formula & system & functional & remark & ²⁷Al quadrupolar coupling constant [MHz] & atomic spin population (Voronoi partitioning) [electrons] \\
\hline
theta-Al2O3 & Si_Al–Si_Al complex, charge -1, spin 1/2, on the Al site with 4 O at a mean 1.77 Å and the Al site with 6 O at a mean 1.93 Å, about Cs symmetry, nucleus: Al with 4 O at 1.77 to 1.82 Å, 2.72 Å from the atom with the most spin, mean of 2 alike & r2SCAN on HSE06 geometries & this charge is never the stable one & -2.98 & 0.149 \\
AlN & Mn_Al, charge +2, spin 1, about C3v symmetry, nucleus: Al with 4 N at 1.87 to 1.97 Å, 3.12 Å from the atom with the most spin, mean of 3 alike & DD-PBE0 on HSE06 geometries & - & 8.34 & 0.006 \\